Calculated properties

At the HSE06 level, orthorhombic VBiO3(100) surface (Pnma) (8.4 Å thick film) shows a calculated band gap Eg of 1.9 eV.
According to PBEsol, rhombohedral NaYSSe(11-20) surface (R3m) (4.0 Å thick film) has a CBM depth below vacuum of 2.7 eV.
According to r²SCAN, tetragonal ordered BaSe0.5Te0.5(110) surface (P4/mmm) (10.1 Å thick film) has an E_surf of 0.3 J/m2.
According to r²SCAN, a (110)-cut slab of GaGe2Bi (approximately 8 Å thick, with Sb on the outermost Bi sites) has a calculated band gap Eg of 0.0 eV.
At the WC level, orthorhombic AuCu4MgZn3 (Fmm2) shows a density of electronic states g(E) within roughly 0.4 eV on either side of the Fermi level of 0.275 states/eV per atom.
According to r2SCAN+rVV10, a nanosheet of CuNb2Se6 has a density of electronic states g(E) within roughly 0.4 eV on either side of the Fermi level of 0.346 states/eV per atom.
At the r²SCAN level, a neutral N vacancy (next to 2 Hf and 4 Ti) in Hf3ZrTi2N6 (P4/mmm) (48-atom cell) shows a density of electronic states g(E) within roughly 0.4 eV on either side of the Fermi level of 0.377 states/eV per atom.
At the r²SCAN level, orthorhombic Cu3Pd3Au6In4 (Fmmm) shows a mass density of 13.36 g cm⁻³, an average nearest-neighbor distance of 2.785 Å, a cell length a of 7.755 Å, a b of 8.399 Å, a unit-cell parameter c of 16.41 Å and a Pd–neighbour distance averaged over the 12 closest atoms of 2.862 Å.
At the SevenNet-l3i5 (machine-learned potential) level, a Sn-for-Mg substitution (Sn_Mg) in tetragonal MgC2 (magnesium acetylide) (P42/mnm) (1 out of 8) shows a substitution energy of 1.7 eV.
According to PBEsol, tetragonal ThAu2Si2 (I4/mmm) has a density of electronic states g(E) within roughly 0.2 eV on either side of the Fermi level of 0.334 states/eV per atom.
According to vdW-DF2, a Ru-for-Ir substitution (Ru_Ir) in cubic HfMnIr2 (Fm-3m) (1 out of 16) has a density of electronic states g(E) within roughly 0.4 eV on either side of the Fermi level of 0.424 states/eV per atom, a DOS spin polarization near EF of 8.51 %, a net spin magnetisation per cell of 38.82 μB and a max. atomic spin moment ms of 3.736 μB.
According to HSE06, V substituting for Zr in a sheet of Hf2ZrS4Se2 (1 in 4) has a VBM depth below vacuum of 6.7 eV.